When splitting of chemisorbed Rh(CH₂CHCHCH₂) into a rhodium adatom and adsorbed CH₂CHCHCH₂ on Rh(211) is calculated with rev-vdW-DF2 (remark: the saddle is mainly another motion than the bond's breaking), the TS Rh···C distance (bond cleavage) is 2.13 Å, the magnitude of the imaginary frequency at the transition state in the rigid-slab approximation is 85 cm^-1, the net charge on the adsorbate at the saddle point (Bader partitioning) is -0.10 e and the ΔZPE‡ (forward) is -0.01 eV.